## bare monoclinic ZrO2(001), ordered monolayer of C6H6O (R-OH → RO* + H*, R = phenyl, H* on a surface anion), 3.73 molecules per nm², 1 per cell
rev-vdW-DF2 results
remark: this kind of calculation missed its lab check
height of the monolayer's topmost atom above that of the uncoated surface, excluding hydrogen atoms: 4.5 Å

## rutile titania, point defect Tc(Ti), total magnetization (μB): 1 for q = +2, 2 for q = +1
DD-r²SCAN + one-dimensional multiphonon theory with HSE06 coupling results
remark: depends on the cell's size; the host also self-traps holes; depends on where the coupling is taken; such values missed their lab check badly, and real capture can be far faster
hole capture cross section by direct multiphonon emission at room temperature for the defect in charge state +1: 3.8e-16 cm²

## hydroxylated m-HfO2(-111) with 2.3 terminal OH, 2.3 bridging OH and 2.3 H2O per nm², N atom (in C2H7N, which has no bond to the surface; bonded to H and 2 C; accepting an H bond from O, donating an H bond to O) of reacted Hf(NMe2)4 (split into C6H19HfN3 (with H from the slab, on Hf and O) and C2H7N (with H from the slab, with no bond to the surface)), surface coverage 0.76 nm⁻²
r²SCAN ΔSCF on r²SCAN+rVV10 geometries results
remark: not checked against measurements; other products may be lower
N 1s ΔBE (ref.: N bound to 2 C and 1 Hf in gaseous Hf[N(CH3)2]4): 1.85 eV
nitrogen 1s chemical shift (initial-state part, relative to nitrogen bonded to 2 C and Hf in TDMAH vapour): 2.01 eV
final-state relaxation part of the N 1s chemical shift relative to N bonded to 2 C and one Hf in an isolated Hf(NMe2)4 molecule: -0.16 eV

## thermal ALD of HfSi on Si-terminated HfSi(210) (axes b < c < a) from Hf(N(CH3)2)3Cp, then SiH4, then H2, doses: 10 Pa for 2 s then 100 Pa for 10 s then 100 Pa for 10 s, with 5 s purges
a mean-field microkinetic model on optB88-vdW//rev-vdW-DF2 (worse than guessing on published processes) results
remark: this model missed its lab check; the model has no sink for the precursor's carbon, so any that stays limits growth; no growth of HfSi, with solid SiC favoured; that may be false, as this functional puts deposition too far uphill
net areal density of Hf atoms added per cycle at 100 °C: 0.00 atoms/nm²
net areal density of Si atoms added per cycle at 100 °C: 0.00 atoms/nm²
net areal density of Hf atoms added per cycle at 200 °C: 0.00 atoms/nm²
net areal density of Si atoms added per cycle at 200 °C: 0.00 atoms/nm²